First-principles data

When the first intermediate in the aqueous cleavage of the Ge-H bond of Ge(GeH3)F2-H (a cluster model of germanium) by F⁻ (3 further explicit waters, etchant at 1 mol/L, associative path; at this point: adduct) is calculated with ωB97M-V/SMD//B3LYP-D4, the Ge-H Wiberg bond order (bond to the leaving group) is 0.91, the intrinsic atomic orbital charge on the central Ge is 1.14 e and the intrinsic atomic orbital charge on the leaving H is -0.10 e.

When the transition state in the aqueous cleavage of the Ge-H bond of GeH3-H by water (3 further explicit waters, in pure water, direct path with no adduct; at this point: Ge-O forms, Ge-H breaks and 4 H transfers) is calculated with ωB97M-V/SMD//B3LYP-D4, the Ge-H Wiberg bond order (bond to the leaving group) is 0.54, the intrinsic atomic orbital charge on the central Ge is 0.58 e, the intrinsic atomic orbital charge on the leaving H is -0.29 e and the Ge-O Wiberg bond order (forming bond) is 0.39.

When the first transition state in the aqueous cleavage of the Ge-H bond of Ge(OH)3-H by HF2⁻ (3 further explicit waters, etchant at 1 mol/L, associative path; at this point: Ge-F forms) is calculated with ωB97M-V/SMD//B3LYP-D4, the Ge-H Wiberg bond order (bond to the leaving group) is 0.88, the intrinsic atomic orbital charge on the central Ge is 1.48 e, the intrinsic atomic orbital charge on the leaving H is -0.10 e and the Ge-F Wiberg bond order (forming bond) is 0.10.

We ran ωB97M-V/SMD//B3LYP-D4 on the second transition state in the aqueous oxidation of the Ge-H bond of GeH(GeH3)F-H (a cluster model of germanium) by peracetic acid (3 further explicit waters, etchant at 1 mol/L, multistep oxidation; at this point: Ge-O forms, H-O forms, Ge-H breaks and O-O breaks) (remark: probably too high, as this functional overestimates saddles with a long O-O bond) and found that its Ge-H Wiberg bond order (bond to the leaving group) is 0.65, its intrinsic atomic orbital charge on the central Ge is 0.77 e, its intrinsic atomic orbital charge on the leaving H is 0.00 e and its Ge-O Wiberg bond order (forming bond) is 0.10.

We ran ωB97M-V/SMD//B3LYP-D4 on the transition state in the aqueous oxidation of the Ge-H bond of GeH(GeH3)2-H (a cluster model of germanium) by H2O2 with H3O⁺ (3 further explicit waters, etchant at 1 mol/L, its parts already together, one-step oxidation; at this point: Ge-O forms, H-O forms, Ge-H breaks, O-O breaks and H transfer) and found that its Ge-H Wiberg bond order (bond to the leaving group) is 0.72, its intrinsic atomic orbital charge on the central Ge is 0.20 e, its intrinsic atomic orbital charge on the leaving H is -0.01 e and its Ge-O Wiberg bond order (forming bond) is 0.10.

When the second transition state in the aqueous cleavage of the Ge-H bond of GeH(SiH3)(OH)-H (a cluster model of SiGe) by HF2⁻ (3 further explicit waters, etchant at 1 mol/L, associative path; at this point: Ge-H breaks and H transfer) is calculated with ωB97M-V/SMD//B3LYP-D4, the Ge-H Wiberg bond order (bond to the leaving group) is 0.32, the intrinsic atomic orbital charge on the central Ge is 0.93 e and the intrinsic atomic orbital charge on the leaving H is -0.26 e.

When the first transition state in the aqueous cleavage of the Ge-H bond of GeH(GeH3)2-H (a cluster model of germanium) by OH⁻ (2 further explicit waters, etchant at 1 mol/L, associative path; at this point: Ge-O forms) is calculated with ωB97M-V/SMD//B3LYP-D4, the Ge-H Wiberg bond order (bond to the leaving group) is 0.93, the intrinsic atomic orbital charge on the central Ge is 0.49 e, the intrinsic atomic orbital charge on the leaving H is -0.11 e and the Ge-O Wiberg bond order (forming bond) is 0.45.

When the intermediate in the aqueous cleavage of the Ge-H bond of Ge(OH)3-H by HF (3 further explicit waters, etchant at 1 mol/L, associative path; at this point: adduct) is calculated with ωB97M-V/SMD//B3LYP-D4, the Ge-H Wiberg bond order (bond to the leaving group) is 0.86, the intrinsic atomic orbital charge on the central Ge is 1.50 e, the intrinsic atomic orbital charge on the leaving H is -0.14 e and the Ge-F Wiberg bond order (new bond) is 0.42.

We ran ωB97M-V/SMD//B3LYP-D4 on the transition state in the aqueous oxidation of the Ge-H bond of Ge(GeH3)F2-H (a cluster model of germanium) by peracetic acid (3 further explicit waters, etchant at 1 mol/L, one-step oxidation; at this point: 2 Ge-O bonds form, H-O forms, Ge-H breaks, O-O breaks and 2 H transfers) (remark: probably too high, as this functional overestimates saddles with a long O-O bond) and found that its Ge-H Wiberg bond order (bond to the leaving group) is 0.59, its intrinsic atomic orbital charge on the central Ge is 1.16 e and its intrinsic atomic orbital charge on the leaving H is 0.03 e.

When the first intermediate in the aqueous cleavage of the Ge-H bond of Ge(SiH3)F2-H (a cluster model of SiGe) by HF2⁻ (3 further explicit waters, etchant at 1 mol/L, associative path; at this point: adduct) is calculated with ωB97M-V/SMD//B3LYP-D4, the Ge-H Wiberg bond order (bond to the leaving group) is 0.90, the intrinsic atomic orbital charge on the central Ge is 1.10 e and the intrinsic atomic orbital charge on the leaving H is -0.11 e.

We ran ωB97M-V/SMD//B3LYP-D4 on the first transition state in the aqueous cleavage of the Ge-H bond of Ge(SiH3)(OH)2-H (a cluster model of SiGe) by water (3 further explicit waters, in pure water, associative path; at this point: Ge-O forms and 2 H transfers) and found that its Ge-H Wiberg bond order (bond to the leaving group) is 0.89, its intrinsic atomic orbital charge on the central Ge is 0.98 e, its intrinsic atomic orbital charge on the leaving H is -0.13 e and its Ge-O Wiberg bond order (forming bond) is 0.45.

We ran ωB97M-V/SMD//B3LYP-D4 on the fifth transition state in the aqueous oxidation of the Ge-H bond of GeF3-H by HO2⁻ (3 further explicit waters, etchant at 1 mol/L, multistep oxidation; at this point: H-O forms, Ge-H breaks and O-O breaks) (remark: probably too high, as this functional overestimates saddles with a long O-O bond) and found that its Ge-H Wiberg bond order (bond to the leaving group) is 0.58, its intrinsic atomic orbital charge on the central Ge is 1.60 e and its intrinsic atomic orbital charge on the leaving H is -0.10 e.

We ran ωB97M-V/SMD//B3LYP-D4 on the transition state in the aqueous cleavage of the Ge-H bond of GeH(GeH3)2-H (a cluster model of germanium) by HF (1 further explicit water, etchant at 1 mol/L, direct path with no adduct; at this point: Ge-F forms, Ge-H breaks and H transfer) and found that its Ge-H Wiberg bond order (bond to the leaving group) is 0.16, its intrinsic atomic orbital charge on the central Ge is 0.44 e and its intrinsic atomic orbital charge on the leaving H is -0.09 e.

We ran ωB97M-V/SMD//B3LYP-D4 on the second transition state in the aqueous oxidation of the Ge-H bond of Ge(GeH3)2F-H (a cluster model of germanium) by H2O2 (3 further explicit waters, etchant at 1 mol/L, multistep oxidation; at this point: H-O forms, Ge-H breaks and O-O breaks) (remark: probably too high, as this functional overestimates saddles with a long O-O bond) and found that its Ge-H Wiberg bond order (bond to the leaving group) is 0.68, its intrinsic atomic orbital charge on the central Ge is 0.70 e and its intrinsic atomic orbital charge on the leaving H is -0.03 e.

We ran ωB97M-V/SMD//B3LYP-D4 on the transition state in the aqueous cleavage of the Ge-H bond of GeH(GeH3)2-H (a cluster model of germanium) by HF2⁻ with NH4⁺ (3 further explicit waters, etchant at 1 mol/L, its parts already together, direct path with no adduct; at this point: 2 Ge-F bonds form, Ge-H breaks and H transfer) and found that its Ge-H Wiberg bond order (bond to the leaving group) is 0.34, its intrinsic atomic orbital charge on the central Ge is 0.42 e and its intrinsic atomic orbital charge on the leaving H is -0.23 e.

We ran ωB97M-V/SMD//B3LYP-D4 on the transition state in the aqueous cleavage of the Ge-H bond of Ge(GeH3)2(SiH3)-H (a cluster model of SiGe) by F⁻ (3 further explicit waters, etchant at 1 mol/L, direct path with no adduct; at this point: Ge-F forms, Ge-H breaks and H transfer) and found that its Ge-H Wiberg bond order (bond to the leaving group) is 0.18, its intrinsic atomic orbital charge on the central Ge is 0.38 e, its intrinsic atomic orbital charge on the leaving H is -0.25 e and its Ge-F Wiberg bond order (forming bond) is 0.46.